Simulation summary

Q: What does PBEsol give for orthorhombic Sc5In3N8 (#47)?
A: The B_0 is 199 GPa.

Q: What does r2SCAN+SOC give for tetragonal LaGa6Si (#123)?
A: The V/N is 20 Å^3/atom.

Task: estimate the HSE06 result for Ni4SiAs3 (P-6m2).
Answer: calculated band gap 0.0 eV

Task: estimate the LDA result for cubic Be4SO7 (#216).
Answer: calculated band gap 0.9 eV